Computed values

r²SCAN+rVV10 predicts that RbZnAuS2 (Cmme, no. 67) has a net magnetic moment μ of 0.0 μB per atom.